- SnCdAg2SeS3 in Pc, monoclinic: r²SCAN+rVV10 energy of formation -0.43 eV/atom
- lanthanum magnesium titanium oxide (La10MgTi7O30) in P3, trigonal: HSE06 energy of formation -3.46 eV/atom
- cadmium gallium selenide (Cd5Ga2Se8) in I-4m2, tetragonal: r²SCAN+rVV10 energy of formation -0.70 eV/atom
- thallium tantalum chloride (TlTaCl6) in C2/c, monoclinic: r²SCAN+rVV10 energy of formation -1.59 eV/atom
- yttrium indium germanide (Y2InGe2) in P4/mbm, tetragonal: optB86b-vdW energy of formation -0.78 eV/atom
- mercury indium oxide (HgIn2O4) in Fd-3m, cubic: r2SCAN energy of formation -1.42 eV/atom
- β-vanadium pentoxide: r²SCAN+rVV10 energy of formation -2.49 eV/atom; vs experiment: V2O5 (Pmmn): formation enthalpy -1551.3 kJ/mol (298 K)
- GaTe in R3m: HSE06+D3 energy of formation -0.40 eV/atom; vs experiment: GaTe (C2/m): formation enthalpy -78 kJ/mol, or -0.40421 eV/atom (298 K, calorimetry)
- antiperovskite CuCo3N: revTPSS energy of formation 0.08 eV/atom
- ordered Hf0.5Zr0.5N in R-3m, rhombohedral: r2SCAN energy of formation -1.94 eV/atom
- CaCN2 (calcium cyanamide) in R-3m, rhombohedral: r²SCANh energy of formation -1.02 eV/atom; vs experiment: formation enthalpy -83.8 kcal/mol (298 K)
- ordered In0.5Al0.5O in Pna21, orthorhombic: r²SCAN+rVV10 energy of formation -2.29 eV/atom
- K2AgIrCl6 in P-3m1: r²SCAN+rVV10 energy of formation -1.35 eV/atom
- lithium nickel rhodium fluoride (LiNiRhF6) in P42nm, tetragonal: r²SCAN+U energy of formation -2.31 eV/atom
- Ti2CoAl8 intermetallic in P4/mmm, tetragonal: r2SCAN energy of formation -0.42 eV/atom
- calcium magnesium fluoride (CaMgF4) in C2/c, monoclinic: r2SCAN energy of formation -4.00 eV/atom
- In2GeTe in I-42d: HSEsol energy of formation -0.20 eV/atom
- BaLa2Ru intermetallic in R-3m, rhombohedral: r2SCAN energy of formation -0.15 eV/atom
- beryllium indium gallium selenide (BeInGaSe4) in I-4, tetragonal: r²SCAN+rVV10 energy of formation -0.77 eV/atom
- Hf2N2S in Immm, orthorhombic: r2SCAN energy of formation -1.95 eV/atom
- Rb2PtO2 in Immm: r2SCAN energy of formation -1.15 eV/atom
- copper zinc aluminum telluride (CuZn2AlTe4) in I-42m, tetragonal: r²SCANh energy of formation -0.56 eV/atom
- Zr2Se3 in C2/m: r²SCAN+rVV10 energy of formation -1.59 eV/atom
- manganese iron arsenide (MnFeAs) in P-62m, hexagonal: r2SCAN energy of formation -0.21 eV/atom
- In3Te2Se2 in C2/m, monoclinic: r²SCAN+rVV10 energy of formation -0.51 eV/atom
- Zr3Mn2Ga6 in Pmmn: r2SCAN energy of formation -0.55 eV/atom
- calcium beryllium telluride (CaBe2Te3) in Cc, monoclinic: HSE06 energy of formation -0.78 eV/atom
- copper silicide (Cu3Si2) in R-3m, rhombohedral: r2SCAN energy of formation 0.12 eV/atom
- Sr4(CN2)N2 in Pnma: r2SCAN energy of formation -0.84 eV/atom
- ScTe (scandium monotelluride) in P63/mmc, hexagonal: r²SCAN+rVV10 energy of formation -1.35 eV/atom
- mercury bismuth arsenide (HgBiAs) in Cm, monoclinic: r²SCAN+rVV10 energy of formation 0.07 eV/atom
- GdSbTe3 in Pnma: r²SCAN+rVV10 energy of formation -0.85 eV/atom